Computed values

1. orthorhombic IrPtCuAl3 (Cmmm, no. 65): PET-OMat-S (machine-learned potential) shear modulus (Hill average) 38.77 GPa, Young's modulus (Hill average) 108.0 GPa, Poisson's ratio (Hill average) 0.392, longitudinal speed of sound in a polycrystal 4.559 km/s, transverse speed of sound in a polycrystal 1.920 km/s, elastic Debye temperature 268.2 K
2. cubic Tl2RhF6 (Fm-3m, no. 225), uniaxial strain ε = -1% along [110]: PBEsol+DMFT largest lasting moment of a d shell in the paramagnet 0.049 μB, largest instantaneous moment of a d shell 0.948 μB, mass enhancement of the quasiparticles 1.011
3. monoclinic ordered CoSi0.5Ge0.5 (Cm, no. 8), +1.6% uniaxial deformation along [001], cell otherwise fixed: MACE-MPA-0 (machine-learned potential) energy relative to the unstrained cell 3.127 meV/atom, uniaxial stress, positive in tension 4.895 GPa
4. tetragonal NpRh2Ge2 (I4/mmm, no. 139): MACE-MPA-0 (machine-learned potential) volume 17.8 Å³ per atom
5. tetragonal Au4MnS4 (I-42m, no. 121): HSE06 formation energy 0.03 eV per atom
6. tetragonal FePd8 (I4/mmm, no. 139): EAM (force field) volume 14.4 Å³ per atom
7. tetragonal ZrNbW4Cr2N4 (I4mm, no. 107), uniaxial strain ε = -2.4% along [001]: r2SCAN mean transverse strain 0.528 %
8. tetragonal HfMn2P2 (I4/mmm, no. 139): SevenNet-0 (machine-learned potential) bulk modulus 178 GPa
9. tetragonal Zn4O3S (I-42m, no. 121): HSE06 calculated smallest direct gap 2.305 eV
10. LaPdPb (P-6m2), on the lattice of LaPdGa: HSE06 density of states within about 0.2 eV of the Fermi level 0.497 states/eV per atom, mean Fermi velocity 5.335 10⁵ m/s
11. rhombohedral In2Al5As6Sb (R3m, no. 160), +1.5% uniaxial deformation along [1-100], cell otherwise fixed: HSE06 calculated smallest direct gap 0.293 eV
12. monoclinic 2,5-dithiobiurea (P2_1/c, no. 14): HSE06+D3 density 1.666 g/cm³, mean distance to the nearest neighbour 1.157 Å, lattice constant a 6.173 Å, lattice constant b 4.551 Å, lattice constant c 11.96 Å, β of the conventional cell 117.0 °